Task: estimate the r²SCAN result for Au_{Hf} in monoclinic HfO₂ (charge -3, Au relaxed off the site, like an interstitial beside a vacancy).
Answer: distance from Au to O (the nearest O among the neighbors of Au and of its starting site) 1.99 Å, stretching force constant between Au and O (the nearest O among the neighbors of Au and of its starting site) 15.9 eV/Å², distance from Au to O (the 2nd nearest O among the neighbors of Au and of its starting site) 2.01 Å, stretching force constant between Au and O (the 2nd nearest O among the neighbors of Au and of its starting site) 15.2 eV/Å², distance from Au to O (the 3rd nearest O among the neighbors of Au and of its starting site) 2.63 Å and stretching force constant between Au and O (the 3rd nearest O among the neighbors of Au and of its starting site) 0.4 eV/Å²